{"formula": "BaSbO3", "sg": "C2/m", "xc": "PBEsol", "lowest optical phonon at the zone centre (negative if imaginary) [cm⁻¹]": 34.21}
{"formula": "K3RbGe2As4", "sg": "Cm", "xc": "r2SCAN", "remark": "doubtful", "static dielectric constant": 10.7}
{"formula": "Cu₂In", "sg": "Cmcm", "xc": "WC", "volume [Å³/atom]": 14.9}
{"formula": "LiRu₂W", "sg": "Fm-3m", "case": "with the lattice vectors of WRu₂Zn", "xc": "PBEsol", "phonon-limited resistivity at 300 K [μΩ cm]": 24.3}
{"formula": "BaBi₁₀Sr", "sg": "C2/m", "case": "shear strain of +4.5% between the [010] and [100] directions", "xc": "HISS", "remark": "doubtful: it relaxed to a cell whose proportions differ from the given one's by over 8%", "calculated band gap [eV]": 0.00}
{"formula": "Mg₂O₃Zn", "sg": "Immm", "case": "[001] axis strained uniaxially by -0.8%", "xc": "r2SCAN", "volume [Å³/atom]": 9.4}
{"formula": "CaIr₂Nb₂", "sg": "I4/mmm", "xc": "MACE-MPA-0 (machine-learned potential)", "elastic constant C44 [GPa]": 42.33, "Poisson's ratio (Hill average)": 0.344, "longitudinal speed of sound in a polycrystal [km/s]": 4.403, "transverse speed of sound in a polycrystal [km/s]": 2.148, "elastic Debye temperature [K]": 261.4}
{"formula": "IrLaP", "sg": "I4₁md", "xc": "HSE06", "remark": "without LO-TO splitting", "highest zone-center phonon frequency [cm-1]": 339}
{"formula": "CaGa₂Pt₄Sr₃", "sg": "C2", "xc": "PBEsol", "longitudinal speed of sound in a polycrystal [km/s]": 3.687, "transverse speed of sound in a polycrystal [km/s]": 1.954, "elastic Debye temperature [K]": 230.5}
{"formula": "Fe2Co2Al", "sg": "R-3m", "xc": "HSE06", "elastic constant C13 [GPa]": 54.80, "elastic constant C33 [GPa]": 314.0, "elastic constant C44 [GPa]": 92.12, "largest spin moment on one atom [μB]": 3.179, "Poisson's ratio (Hill average)": 0.213, "longitudinal speed of sound in a polycrystal [km/s]": 6.393}
{"formula": "AgGeInS₃Te", "sg": "P1", "xc": "PBEsol", "remark": "doubtful", "static dielectric constant": 11.3}
{"formula": "As₂TiZr", "sg": "R-3m", "xc": "r2SCAN", "volume [Å³/atom]": 18.8}
{"formula": "F₈Pb₂Sn", "sg": "C2/m", "xc": "SevenNet-0 (machine-learned potential)", "formation energy [eV/atom]": -2.43}
{"formula": "S₃SeSn₂", "sg": "R-3m", "xc": "MACE-MPA-0 (machine-learned potential)", "energy of mixing from SnS2 and SnSe2 in the Fd-3m structure [meV/atom]": 2.238}
{"formula": "CuTl3P2Te2", "sg": "P-4m2", "xc": "HSE06", "remark": "doubtful: the run may have ended in a false, metastable or unconverged electronic or spin state", "calculated smallest direct gap [eV]": 0.180}
{"formula": "rocksalt gallium(II) telluride", "sg": "Fm-3m", "case": "[111] axis strained uniaxially by -3%", "xc": "PET-OMat-S (machine-learned potential)", "energy relative to the unstrained cell [meV/atom]": 3.981, "uniaxial stress, positive in tension [GPa]": -1.524}
{"formula": "Be₄CdS₂Se₃", "sg": "Imm2", "xc": "r2SCAN", "remark": "doubtful", "hole mass (harmonic mean over directions) [m_e]": 0.582}
{"formula": "CN₂Ta₃", "sg": "Cm", "xc": "r2SCAN", "mean distance from the Ta site to its 6 nearest neighbours [Å]": 2.237}
{"formula": "B₄VZr₂", "sg": "Immm", "case": "under biaxial strain of -1.2% in the (001) plane", "xc": "r2SCAN", "lattice constant a [Å]": 3.085, "lattice constant b [Å]": 3.313, "lattice constant c [Å]": 14.92, "density [g/cm³]": 6.025, "mean distance to the nearest neighbour [Å]": 2.033, "shortest distance from B to its first shell of neighbours [Å]": 1.731}
{"formula": "CdPb₂S₅Sn₂", "sg": "R-3m", "xc": "r2SCAN", "lowest optical phonon at the zone centre (negative if imaginary) [cm⁻¹]": 22.08}
{"formula": "BLiO₄Sn", "sg": "I-4", "xc": "LAK", "mean electron effective mass [m_e]": 0.53}
{"formula": "Ti3Ta3Si4", "sg": "Amm2", "xc": "r2SCAN", "phonon-limited resistivity at 300 K [μΩ cm]": 23.7}
{"formula": "Ba2Te2SeS", "sg": "P1", "case": "+2.4% biaxial strain in the (001) plane, other dimensions held", "xc": "HSE06", "calculated smallest direct gap [eV]": 1.649, "energy relative to the unstrained cell [meV/atom]": 8.514, "mean in-plane stress, positive in tension [GPa]": 1.437}
{"formula": "GaPtRhZn", "sg": "Pmmm", "xc": "PET-MAD-S 1.6 (machine-learned potential)", "bulk modulus [GPa]": 177}